Calculations on gaseous ReI2⁻ (quintet, anion of: rhenium diiodide) with ωB97X-D3(BJ) yield a rhenium–iodine distance (centre to ligand) of 2.610 Å and a ∠I–Re–I of 180 degrees.

With ωB97X-D3(BJ), we obtain for gaseous ReI4 (name: rhenium tetraiodide) a rhenium–iodine distance (centre to ligand) of 2.531 Å, a minimum bond angle θ(I–Re–I) of 96 degrees and a largest iodine–rhenium–iodine bond angle of 117 degrees.